Calculated properties

Within r2SCAN+rVV10, K<sub>3</sub>Pr<sub>2</sub>AcSe<sub>6</sub> (C2/m) is found to have an electron density of states mass of 1.2 m_e, an effective density of conduction states at 300 K of 3.4e+19 per cm³, a distance to the next conduction band of 0.33 eV, a hole mass of 0.94 m_e, a hole density of states mass of 1.6 m_e and an effective density of valence states at 300 K of 5.3e+19 per cm³.